Na2Sb2Te3Se (Pm)
functional: DFT (LDA)
mixing energy relative to NaSbTe2 and NaSbSe2 in the R-3m structure: 7.477 meV/atom